Simulation summary

LaZrPd₂ [P4/mmm] | HSE06 | calculated band gap 0.0 eV
Hf₅In₂ [C2/m] | PBEsol | lowest optical phonon at the zone centre (negative if imaginary) 57.37 cm⁻¹
BaSrAl₄O₈ [P3̄1m], neutral point defect v_Al, 42-atom supercell | r2SCAN | net spin moment of the cell 3 μB | largest spin moment on one atom 0.706 μB
La₂MoO₆ [P2₁/c], neutral point defect Laᵢ, 36-atom supercell | TM | net spin moment of the cell 1 μB | largest spin moment on one atom 0.729 μB
diindium tritelluride (In₂Te₃) [R3̄c], (101̄1) surface, 12.2 Å thin film | HSEsol (remark: doubtful: this k-mesh is coarse for a metal) | ionization potential 5.5 eV
AgZnTe₂ [I4̄2d], (110) surface, 8.8 Å thin film | HSE06 (remark: doubtful: it includes the strain energy of another functional's geometry) | surface energy 0.3 J/m²
TaCu [P4/nmm], (100) surface, 11.1 Å thin film | r2SCAN+SOC | density of states within about 0.2 eV of the Fermi level 0.717 states/eV per atom
Sr₃NbAl₂O₉ [P3̄m1], neutral point defect Nb_Al, 45-atom cell, chemical potentials of the pure elements | r2SCAN+SOC | defect formation energy -3.8 eV